Computed values

| compound | space group | case | theory | remark | lowest principal value of the saddle's elastic dipole less the ground state's orientation average (positive if it expands the crystal) [eV] | middle principal value of the saddle's elastic dipole less the ground state's orientation average (positive if it expands the crystal) [eV] | highest principal value of the saddle's elastic dipole less the ground state's orientation average (positive if it expands the crystal) [eV] |
|---|---|---|---|---|---|---|---|
| 4H-SiC | - | Oᵢ diffusion, path: the lowest for long-range travel within one plane, charge 0 | PBEsol | a rival form or path lies close; not checked against measurements | -22.7 | 10.7 | 13.6 |
| Mo | - | vacancy-mediated rhenium diffusion on the molybdenum sublattice, path: the lowest for long-range travel | RPBE | a rival form or path lies close; the same calculation in PBEsol missed its lab check | -1.8 | 1.5 | 1.5 |
| Ag | Fm-3m | Ti migration by the vacancy mechanism, path: the lowest for long-range travel, on Ag's site, paired with a vacancy of Ag | PBEsol | a rival form or path lies close; this method missed its lab check | -1.3 | 0.1 | 6.0 |
| C | Fd3̄m | vacancy-mediated silicon diffusion on the carbon sublattice, path: the lowest for long-range travel, charge -2 | PBEsol | the same calculation in r2SCAN missed its lab check | -25.8 | 20.7 | 31.8 |
| Ir | - | vacancy-mediated silicon diffusion on the iridium sublattice, path: the lowest for long-range travel | PBEsol | this method missed its lab check | 1.8 | 1.9 | 15.5 |
| AlAs | - | Hᵢ diffusion, path: the lowest for long-range travel, charge -1 | r2SCAN | not checked against measurements | -4.3 | -3.6 | 11.2 |
| Ru | - | vacancy-mediated zinc diffusion on the ruthenium sublattice, path: the lowest for long-range travel | PBEsol | a rival form or path lies close; this method missed its lab check | -1.7 | 0.1 | 12.7 |
| baddeleyite (ZrO₂) | - | Heᵢ diffusion, path: the lowest for long-range travel within one plane, charge 0 | r2SCAN | not checked against measurements | 0.9 | 6.8 | 9.6 |
| β-Si3N4 | P63/m | H migration by the interstitial mechanism, path: the lowest for long-range travel along one line, charge -1 | r2SCAN | not checked against measurements | -13.8 | -8.0 | 1.0 |
| bixbyite In₂O₃ | - | Geᵢ diffusion, path: the lowest for long-range travel, charge +2 | r2SCAN | a rival form or path lies close; not checked against measurements | -2.2 | -0.5 | 13.9 |
| C-type Sc₂O₃ | - | vacancy-mediated nitrogen diffusion on the oxygen sublattice, path: the lowest for long-range travel, charge +1 | r2SCAN | a rival form or path lies close; not checked against measurements | -0.6 | 3.5 | 10.9 |
| HfZrO4 | Pc | Ag migration by the interstitial mechanism, an ordered alloy, path: the lowest for long-range travel along one line, charge +1 | HSE06 | a rival form or path lies close; not checked against measurements | -11.6 | 2.5 | 21.3 |